First-principles data

aqueous Ti(OH)3-OTi(OH)3 + HCl reaction (Ti–O cleavage, TiO2 cluster model), 3 additional explicit water molecules, 1 M preassociated etchant, incoming ligand binds to the metal first by ωB97M-V/C-PCM//B3LYP-D4 (remark: this method missed its lab check; includes the metal's uptake of water; the metal may hold too few waters; forms with a further bridge, which can be much lower, were left out) -> free energy of the product complex with respect to the isolated reactants at 25 °C 26.1 kJ/mol
O vacancy with added N near the interface of SiO2 on Si3N4, 0.2 Å into the a-Si3N4 from interface 1 by TASK (remark: one site in one model; shallow levels aren't counted) -> equilibrium trap charge state with EF at Ev of a-Si3N4 0.00 e, defect charge state with the Fermi level at the conduction band edge of amorphous Si3N4 -1 e